Simulation summary

Crystal	Case	Theory	Remark	Result
gaseous MnCp(CO)2(N2)⁻	doublet, in loosely held pieces, anion of: dicarbonyl(cyclopentadienyl)(dinitrogen)manganese	ωB97X-D3(BJ)	-	Hirshfeld charge on Mn -0.03 e; net Hirshfeld spin population at the Mn site 1.31
gaseous MnCp(CO)(N2)	name: carbonyl(cyclopentadienyl)(dinitrogen)manganese	ωB97X-D3(BJ)	a ground state's spin is unsure	Hirshfeld charge on Mn 0.10 e; total Hirshfeld charge of the cyclopentadienyl group -0.04 e; Hirshfeld fragment charge of CO -0.11 e; q_Hirshfeld(N₂) 0.04 e; net Hirshfeld spin population at the Mn site 1.92; Hirshfeld spin population ρ_s(Cp) 0.06